Cr2NiRu (I4/mmm) was studied in r²SCAN + SOC, where its MAE per unit volume equals -0.015 MJ/m³ and its magnetocrystalline anisotropy energy equals -0.0023 meV per magnetic atom.
Within r²SCAN + SOC, orthorhombic intermetallic MnCo3 (No. 59) is found to have a MAE per unit volume of 0.24 MJ/m³, a magnetocrystalline anisotropy energy of 0.017 meV per magnetic atom, a magnetic anisotropy field H_K of 0.26 T, a κ (magnetic hardness) of 0.24 and an upper bound on (BH)_max of 417 kJ/m³.
orthorhombic vanadium iron silicide V2FeSi (No. 40) was studied in r²SCAN + SOC, where its MAE per unit volume equals 0.073 MJ/m³ and its magnetocrystalline anisotropy energy equals 0.022 meV per magnetic atom.
As measured, MnNi3 (L1_2, Pm-3m) has a magnetic anisotropy constant of 0.03 MJ/m³. Within r²SCAN + SOC, orthorhombic intermetallic MnNi3 (No. 59) is found to have a MAE per unit volume of 0.21 MJ/m³, a magnetocrystalline anisotropy energy of 0.015 meV per magnetic atom, a magnetic anisotropy field H_K of 0.36 T, a κ (magnetic hardness) of 0.35 and an upper bound on (BH)_max of 319 kJ/m³.
tetragonal intermetallic Co2ZnGa2 (No. 127) was studied in r²SCAN + SOC, where its MAE per unit volume equals -0.16 MJ/m³ and its magnetocrystalline anisotropy energy equals -0.032 meV per magnetic atom.
Within r²SCAN + SOC, tetragonal intermetallic Ti5Fe4Pd (No. 123) is found to have a MAE per unit volume of -0.19 MJ/m³ and a magnetocrystalline anisotropy energy of -0.042 meV per magnetic atom.
NiAs-type VP was studied in r²SCAN + SOC, where its MAE per unit volume equals 0.022 MJ/m³ and its magnetocrystalline anisotropy energy equals 0.0039 meV per magnetic atom.
Fe2Al3 (I4/mmm) was studied in r²SCAN + SOC, where its MAE per unit volume equals 0.23 MJ/m³ and its magnetocrystalline anisotropy energy equals 0.045 meV per magnetic atom.
Within r²SCAN + SOC, tetragonal cobalt rhodium zinc germanide CoRh4Zn2Ge (No. 123) is found to have a MAE per unit volume of 0.49 MJ/m³, a magnetocrystalline anisotropy energy of 0.32 meV per magnetic atom, a magnetic anisotropy field H_K of 3.3 T, a κ (magnetic hardness) of 2.08 and an upper bound on (BH)_max of 28 kJ/m³.
Within r²SCAN + SOC, V5W4Fe (P4/mmm) is found to have a MAE per unit volume of -1.30 MJ/m³ and a magnetocrystalline anisotropy energy of -0.38 meV per magnetic atom.
hexagonal intermetallic Mo2FeNi3 (No. 194) was studied in r²SCAN + SOC, where its MAE per unit volume equals -1.70 MJ/m³ and its magnetocrystalline anisotropy energy equals -0.20 meV per magnetic atom.
Ca2Ni16Ga (R3m) was studied in r²SCAN + SOC, where its MAE per unit volume equals 0.45 MJ/m³, its magnetocrystalline anisotropy energy equals 0.041 meV per magnetic atom, its magnetic anisotropy field H_K equals 2.7 T, its κ (magnetic hardness) equals 1.81 and its upper bound on (BH)_max equals 34 kJ/m³.
orthorhombic intermetallic VNiPt (No. 47) was studied in r²SCAN + SOC, where its MAE per unit volume equals 0.096 MJ/m³ and its magnetocrystalline anisotropy energy equals 0.046 meV per magnetic atom.
orthorhombic copper rhodium vanadium sulfide CuRhVS4 (No. 74) was studied in r²SCAN + SOC, where its MAE per unit volume equals 0.064 MJ/m³ and its magnetocrystalline anisotropy energy equals 0.047 meV per magnetic atom.
tetragonal intermetallic MgCoGa (No. 107) was studied in r²SCAN + SOC, where its MAE per unit volume equals 0.38 MJ/m³ and its magnetocrystalline anisotropy energy equals 0.10 meV per magnetic atom.
Within r²SCAN + SOC, orthorhombic intermetallic ScCoIr (No. 74) is found to have a MAE per unit volume of 1.28 MJ/m³, a magnetocrystalline anisotropy energy of 0.36 meV per magnetic atom, a magnetic anisotropy field H_K of 7.2 T, a κ (magnetic hardness) of 2.83 and an upper bound on (BH)_max of 40 kJ/m³.